Calculated properties

[r²SCAN] Sr₂ZrTaO₆ (space group Fm3̄m), -1.5% uniaxial strain along [110]: crystallographic density D_x = 6.632 g/cm3, mean nearest-neighbour distance = 2.175 Å, d_min(Ta–first shell) = 1.994 Å, longest Ta bond length in the first coordination shell = 2.003 Å, average lateral strain = 0.497 %
[r²SCAN] Pb₂CdTe₃ (space group I4/mmm): crystallographic density D_x = 7.678 g/cm3, mean nearest-neighbour distance = 3.059 Å, lattice parameter a = 4.555 Å, c = 18.96 Å, ⟨d_NN⟩ (Pb site, 6-fold coordination) = 3.232 Å